{"formula": "rhombohedral Sr2Pd6SiP", "sg": "R-3m", "xc": "r²SCAN", "mean net atomic charge of Sr from Bader analysis [e]": 1.45, "mean net atomic charge of Pd from Bader analysis [e]": -0.55, "mean net atomic charge of Si from Bader analysis [e]": 0.68, "mean net atomic charge of P from Bader analysis [e]": -0.27}